DFT results

tetragonal Al4As2PSb in I-42m was studied in PBE, where its Hill-averaged shear modulus GH equals 39.19 GPa, its isotropic Young's modulus in the Voigt–Reuss–Hill (VRH) scheme equals 97.79 GPa, its stiffness matrix element C11 equals 101.2 GPa, its stiffness matrix element C12 equals 46.02 GPa and its stiffness matrix element C13 equals 46.53 GPa.
Within PET-OMat-S (machine-learned potential), tetragonal Al4CoNiRh2 in P4/mmm is found to have a Hill-averaged shear modulus GH of 58.08 GPa, an isotropic Young's modulus in the Voigt–Reuss–Hill (VRH) scheme of 156.8 GPa, a stiffness matrix element C11 of 196.8 GPa, a stiffness matrix element C12 of 171.7 GPa, a stiffness matrix element C13 of 151.4 GPa and a stiffness matrix element C33 of 229.2 GPa.
Within PBE, CuAu-ordered In0.5Ga0.5Sb (remark: doubtful) is found to have a Hill-averaged shear modulus GH of 21.42 GPa, an isotropic Young's modulus in the Voigt–Reuss–Hill (VRH) scheme of 54.58 GPa, a stiffness matrix element C11 of 69.54 GPa, a stiffness matrix element C12 of 21.06 GPa, a stiffness matrix element C13 of 29.52 GPa and a stiffness matrix element C33 of 62.95 GPa.
cubic Cd2LiPd in Fm-3m (at 5 GPa) was studied in PET-MAD-S 1.6 (machine-learned potential), where its Hill-averaged shear modulus GH equals 21.98 GPa, its isotropic Young's modulus in the Voigt–Reuss–Hill (VRH) scheme equals 61.45 GPa, its stiffness matrix element C11 equals 105.3 GPa, its stiffness matrix element C12 equals 97.80 GPa, its stiffness matrix element C44 equals 56.47 GPa and its νH equals 0.398.
tetragonal BaHf2O6Sr in P4/mmm (at 3 GPa) was studied in PET-OMat-S (machine-learned potential), where its Hill-averaged shear modulus GH equals 102.2 GPa, its isotropic Young's modulus in the Voigt–Reuss–Hill (VRH) scheme equals 256.1 GPa, its stiffness matrix element C11 equals 347.0 GPa, its stiffness matrix element C12 equals 87.63 GPa, its stiffness matrix element C13 equals 84.78 GPa and its stiffness matrix element C33 equals 347.5 GPa.
trigonal Cu3S2Se in P3m1 was studied in PET-MAD-S 1.6 (machine-learned potential), where its Hill-averaged shear modulus GH equals 20.31 GPa, its isotropic Young's modulus in the Voigt–Reuss–Hill (VRH) scheme equals 56.59 GPa, its stiffness matrix element C11 equals 112.0 GPa, its stiffness matrix element C12 equals 74.18 GPa, its stiffness matrix element C13 equals 72.85 GPa and its stiffness matrix element C33 equals 133.0 GPa.
monoclinic CHf2N2Zr in C2/m (C2/m order) was studied in PET-OMAD-S (machine-learned potential), where its Hill-averaged shear modulus GH equals 158.1 GPa, its isotropic Young's modulus in the Voigt–Reuss–Hill (VRH) scheme equals 389.2 GPa, its maximum zone-centre phonon frequency ω_max of the modelled cell equals 643.0 cm⁻¹ and its energy relative to the C2 ordering equals -0.973 meV per atom.
Within PBEsol, hexagonal gallium arsenide in P63mc (on the lattice of InAs) is found to have a Hill-averaged shear modulus GH of 29.97 GPa, an isotropic Young's modulus in the Voigt–Reuss–Hill (VRH) scheme of 62.52 GPa, a stiffness matrix element C11 of 64.73 GPa, a stiffness matrix element C12 of 3.84 GPa, a stiffness matrix element C13 of -0.90 GPa and a stiffness matrix element C33 of 71.71 GPa. In the lab, unstrained GaAs (F-43m) shows a Young's modulus of 117 GPa. In the lab, unstrained GaAs (zincblende, F-43m) shows a shear modulus of 48.8 GPa (isotropic polycrystal average).
hexagonal Co4MoTa in P-6m2 was studied in MACE-MPA-0 (machine-learned potential), where its Hill-averaged shear modulus GH equals 84.71 GPa, its isotropic Young's modulus in the Voigt–Reuss–Hill (VRH) scheme equals 225.1 GPa, its stiffness matrix element C11 equals 347.1 GPa, its stiffness matrix element C12 equals 161.6 GPa, its stiffness matrix element C13 equals 155.2 GPa and its stiffness matrix element C33 equals 330.3 GPa.
Within MACE-MPA-0 (machine-learned potential), Sc2OSeTe in P1 is found to have a Hill-averaged shear modulus GH of 22.72 GPa, an isotropic Young's modulus in the Voigt–Reuss–Hill (VRH) scheme of 58.51 GPa, a maximum zone-centre phonon frequency ω_max of the modelled cell of 417.5 cm⁻¹, an energy relative to the R3m ordering of 13.50 meV per atom, a νH of 0.288 and an aggregate compressional wave velocity VP of 3.847 km s⁻¹.
orthorhombic CdNiPd2 in Pmm2 was studied in SevenNet-0 (machine-learned potential), where its Hill-averaged shear modulus GH equals 25.65 GPa, its isotropic Young's modulus in the Voigt–Reuss–Hill (VRH) scheme equals 72.51 GPa, its νH equals 0.414, its aggregate compressional wave velocity VP equals 4.088 km s⁻¹, its polycrystalline transverse sound velocity equals 1.569 km s⁻¹ and its θD^el equals 213.4 K.
orthorhombic Ni2Pd in Immm was studied in EAM (force field), where its Hill-averaged shear modulus GH equals 50.88 GPa, its isotropic Young's modulus in the Voigt–Reuss–Hill (VRH) scheme equals 136.9 GPa, its νH equals 0.345, its aggregate compressional wave velocity VP equals 4.647 km s⁻¹, its polycrystalline transverse sound velocity equals 2.258 km s⁻¹ and its θD^el equals 326.2 K.
orthorhombic Al7Pt in Pmmm was studied in EAM (force field), where its Hill-averaged shear modulus GH equals 36.39 GPa and its isotropic Young's modulus in the Voigt–Reuss–Hill (VRH) scheme equals 95.50 GPa.
Within PBEsol, CsSnBr3 in Pm-3m (on the lattice of CsSnI3) is found to have a Hill-averaged shear modulus GH of 6.00 GPa, an isotropic Young's modulus in the Voigt–Reuss–Hill (VRH) scheme of 14.42 GPa, a stiffness matrix element C11 of 19.86 GPa, a stiffness matrix element C12 of 2.15 GPa and a stiffness matrix element C44 of 4.60 GPa.
SnGeTe2 in P4/mmm was studied in PET-OMAD-S (machine-learned potential), where its Hill-averaged shear modulus GH equals 25.52 GPa, its isotropic Young's modulus in the Voigt–Reuss–Hill (VRH) scheme equals 65.02 GPa, its stiffness matrix element C11 equals 81.34 GPa, its stiffness matrix element C12 equals 57.70 GPa, its stiffness matrix element C13 equals 4.73 GPa and its stiffness matrix element C33 equals 134.7 GPa.
Within PET-OMat-S (machine-learned potential), orthorhombic NbSi4Ti3 in Pmmm is found to have a Hill-averaged shear modulus GH of 52.83 GPa and an isotropic Young's modulus in the Voigt–Reuss–Hill (VRH) scheme of 140.6 GPa.
Within PET-OMat-S (machine-learned potential), rhombohedral CdMg2Te8Zn5 in R3m is found to have a Hill-averaged shear modulus GH of 16.96 GPa, an isotropic Young's modulus in the Voigt–Reuss–Hill (VRH) scheme of 44.43 GPa, a stiffness matrix element C11 of 63.70 GPa, a stiffness matrix element C12 of 29.31 GPa, a stiffness matrix element C13 of 22.56 GPa and a stiffness matrix element C33 of 74.89 GPa.
cubic magnesium selenide in F-43m (on the lattice of MgS) was studied in PBE, where its Hill-averaged shear modulus GH equals 9.73 GPa, its isotropic Young's modulus in the Voigt–Reuss–Hill (VRH) scheme equals 28.07 GPa, its stiffness matrix element C11 equals 86.36 GPa, its stiffness matrix element C12 equals 78.62 GPa and its stiffness matrix element C44 equals 17.71 GPa.
trigonal AlGa3N2P2 in P3m1 was studied in PET-OMat-S (machine-learned potential), where its Hill-averaged shear modulus GH equals 58.92 GPa, its isotropic Young's modulus in the Voigt–Reuss–Hill (VRH) scheme equals 148.9 GPa, its stiffness matrix element C11 equals 184.9 GPa, its stiffness matrix element C12 equals 62.39 GPa, its stiffness matrix element C13 equals 55.66 GPa and its stiffness matrix element C33 equals 232.3 GPa.
rock-salt boron nitride was studied in PBEsol, where its Hill-averaged shear modulus GH equals 342.6 GPa, its isotropic Young's modulus in the Voigt–Reuss–Hill (VRH) scheme equals 800.1 GPa, its stiffness matrix element C11 equals 577.3 GPa, its stiffness matrix element C12 equals 313.1 GPa and its stiffness matrix element C44 equals 634.7 GPa. When BN (cubic, F-43m) is measured, the shear modulus is 409 GPa (isotropic average). When BN (α, P63/mmc) is measured, the Young's modulus is 33.73 GPa (ceramic, 298 K, hot-pressed, perpendicular to pressing direction).
monoclinic GeNi2Pd2Si3 in Pm was studied in PET-OMat-S (machine-learned potential), where its Hill-averaged shear modulus GH equals 51.92 GPa and its isotropic Young's modulus in the Voigt–Reuss–Hill (VRH) scheme equals 138.9 GPa.
tetragonal ordered In0.5Ga0.5Te in P4/mmm was studied in MACE-MPA-0 (machine-learned potential), where its Hill-averaged shear modulus GH equals 19.07 GPa, its isotropic Young's modulus in the Voigt–Reuss–Hill (VRH) scheme equals 49.97 GPa, its stiffness matrix element C11 equals 67.18 GPa, its stiffness matrix element C12 equals 36.70 GPa, its stiffness matrix element C13 equals 26.15 GPa and its stiffness matrix element C33 equals 81.77 GPa.
Within PET-OMat-S (machine-learned potential), CsCl-type TiZn is found to have a Hill-averaged shear modulus GH of 50.67 GPa, an isotropic Young's modulus in the Voigt–Reuss–Hill (VRH) scheme of 132.0 GPa, a stiffness matrix element C11 of 136.9 GPa, a stiffness matrix element C12 of 98.65 GPa, a stiffness matrix element C44 of 94.89 GPa and a νH of 0.302.
orthorhombic AlInN4Zr2 in Cmmm was studied in PET-OMat-S (machine-learned potential), where its Hill-averaged shear modulus GH equals 73.95 GPa and its isotropic Young's modulus in the Voigt–Reuss–Hill (VRH) scheme equals 196.3 GPa.